Computed values

| formula | symmetry | theory | remark | result |
|---|---|---|---|---|
| Fe19Ga3GeTe4 | Pmm2 | DFT-r2SCAN | - | Wulff-averaged surface energy 0.98 J/m^2; flatness of the minimum-surface-energy crystal shape 1.02; equilibrium crystal shape (ECS) elongation 1.53; formation energy of a 5 nm nanoparticle 0.109 eV atom⁻¹ |
| α-Pt2Si | - | DFT-r2SCAN | - | Wulff-averaged surface energy 1.49 J/m^2; Wulff area fraction of the main facet family 51 %; flatness of the minimum-surface-energy crystal shape 1.06; equilibrium crystal shape (ECS) elongation 1; Wulff crystal sphericity 0.94; formation energy of a 5 nm nanoparticle -0.587 eV atom⁻¹ |
| lanthanum nickel silicide (La2NiSi) | P21/m | DFT-r2SCAN | - | Wulff-averaged surface energy 0.91 J/m^2; Wulff area fraction of the main facet family 20 %; flatness of the minimum-surface-energy crystal shape 1.01; equilibrium crystal shape (ECS) elongation 1.3; Wulff crystal sphericity 0.93; formation energy of a 5 nm nanoparticle -0.406 eV atom⁻¹ |
| Ti5Hg3B4CN | P3m1 | DFT-PBEsol | - | Wulff-averaged surface energy 1.13 J/m^2; Wulff area fraction of the main facet family 64 %; flatness of the minimum-surface-energy crystal shape 3.56; equilibrium crystal shape (ECS) elongation 1; Wulff crystal sphericity 0.70; formation energy of a 5 nm nanoparticle -0.790 eV atom⁻¹ |
| LuO(OH) | Pnma | DFT-r2SCAN | with most of the surface rearranged | Wulff-averaged surface energy 1.04 J/m^2; Wulff area fraction of the main facet family 32 %; flatness of the minimum-surface-energy crystal shape 1.38; equilibrium crystal shape (ECS) elongation 1.05; Wulff crystal sphericity 0.91; formation energy of a 5 nm nanoparticle -2.724 eV atom⁻¹ |
| mercury scandium nitride (Hg3Sc7N6) | P-3m1 | DFT-r2SCAN | - | Wulff-averaged surface energy 1.06 J/m^2; Wulff area fraction of the main facet family 56 %; flatness of the minimum-surface-energy crystal shape 1.69; equilibrium crystal shape (ECS) elongation 1; Wulff crystal sphericity 0.81; formation energy of a 5 nm nanoparticle -1.550 eV atom⁻¹ |
| potassium yttrium zinc phosphide (KYZn4P4) | P-3m1 | r²SCAN+rVV10 | - | Wulff-averaged surface energy 0.65 J/m^2; Wulff area fraction of the main facet family 78 %; flatness of the minimum-surface-energy crystal shape 1.02; equilibrium crystal shape (ECS) elongation 1; Wulff crystal sphericity 0.85; formation energy of a 5 nm nanoparticle -0.614 eV atom⁻¹ |
| YSc5ZrC4Sb2HF | R3m | DFT-r2SCAN | - | Wulff-averaged surface energy 0.61 J/m^2; Wulff area fraction of the main facet family 66 %; flatness of the minimum-surface-energy crystal shape 3.6; equilibrium crystal shape (ECS) elongation 1; Wulff crystal sphericity 0.67; formation energy of a 5 nm nanoparticle -1.025 eV atom⁻¹ |